First-principles data

When Ni4 P4 Ti5 in I4/m is calculated with DFT (r2SCAN), the states at the Fermi level per eV per atom of its element (Ti 3d) is 1.07, the states at the Fermi level per eV per atom of its element (Ni 3d) is 0.76 and the states at the Fermi level per eV per atom of its element (P 3p) is 0.15.
We ran r2SCAN+U on U2O2Cl4F in Cmmm and found that its electrons per atom (filled shells, Cl 3p) is 5.3, its band centre from the valence band top (filled shells, Cl 3p) is -2.98 eV, its electrons per atom (filled shells, F 2p) is 5.4 and its band centre from the valence band top (filled shells, F 2p) is -5.49 eV.
When Ca2CoSbO6 in P21/m is calculated with r2SCAN+U, the mean electron effective mass is 14.00 m_e.
We ran r2SCAN+rVV10 on Bi1 La1 Sr1 in P4/nmm and found that its resistivity times mean free path is 36.4 ×10⁻¹⁶ Ω m², its lowest plasma frequency is 0.73 eV, its highest plasma frequency is 2.78 eV, its resistivity times mean free path along best axis is 25.6 ×10⁻¹⁶ Ω m² and its resistivity times mean free path along worst axis is 236 ×10⁻¹⁶ Ω m².
We ran DFT (r2SCAN) on Ca1 Ga2 Mg4 in P4_2/mnm and found that its colour CIELAB (L*) is 86, its colour CIELAB (a*) is -2, its colour CIELAB (b*) is 1 and its colour CIELAB (C*) is 2.
When Cu1 Pd2 Zn1 in Fm-3m is calculated with DFT (r2SCAN), the elastic constant (C11) is 213 GPa, the elastic constant (C12) is 148 GPa and the elastic constant (C44) is 94.9 GPa.
We ran DFT (r2SCAN) on Co4 Ir1 in I4/m and found that its log moment slope with log volume is 0.40 and its hydrostatic bulk modulus is 221 GPa.
When Bi2 Si2 Ti5 in Cmce is calculated with DFT (r2SCAN), the reflectance (450 nm) is 43 %, the reflectance (550 nm) is 46 %, the reflectance (633 nm) is 47 % and the reflectance (650 nm) is 48 %.
When Bi1 Na4 Se8 Sm3 in R-3m is calculated with r2SCAN+rVV10 (remark: 4f levels left out), the energy above hull is 2 meV/atom, the density is 5.48 g/cm³ and the formation energy with spin-orbit coupling is -1.675 eV/atom.
When C22H42Si2 in P-1 is calculated with r2SCAN+rVV10, the elastic constant (C24) is -1.4 GPa, the elastic constant (C25) is -2.8 GPa, the elastic constant (C26) is 2.8 GPa, the elastic constant (C34) is -3.9 GPa, the elastic constant (C35) is -4.1 GPa and the elastic constant (C36) is 3.2 GPa.
We ran r2SCAN+U on Mg6 O8 V1 in Fm-3m and found that its gap slope with pressure is -5.0 meV/GPa, its calculated gap slope with log volume is 0.74 eV, its calculated least direct gap slope with log volume is 0.74 eV, its log moment slope with log volume is 0.12 and its hydrostatic bulk modulus is 150 GPa.
We ran DFT (r2SCAN) on Al1 Mn1 Ta1 in Imma and found that its nearest neighbours (Mn–Mn) is 2.46 Å, its nearest neighbours (Mn–Al) is 2.52 Å and its nearest neighbours (Ta–Al) is 2.93 Å.
We ran DFT (r2SCAN) on In1 Nb1 Ta2 in P4/mmm and found that its electrons per atom (filled shells, Ta 5d) is 4.0, its band centre from the Fermi level (filled shells, Ta 5d) is -2.00 eV, its electrons per atom (filled shells, Nb 4d) is 4.3, its band centre from the Fermi level (filled shells, Nb 4d) is -1.90 eV, its electrons per atom (filled shells, In 5s) is 1.0 and its band centre from the Fermi level (filled shells, In 5s) is -6.94 eV.
We ran DFT (r2SCAN) on Ge1 Pt5 V1 in P4/mmm and found that its quadrupole coupling size (Ge) is 7.69 MHz and its highest NQR line (Ge) is 1.28 MHz.
When Ta3Nb2W in Imma is calculated with DFT (r2SCAN), the resistivity times mean free path along worst axis is 7.06 ×10⁻¹⁶ Ω m².
When Hf3 Mn4 Si4 in Immm is calculated with DFT (r2SCAN), the largest spin moment within a sphere is 2.79 μB and the best other order less best altermagnet is -69 meV per magnetic atom.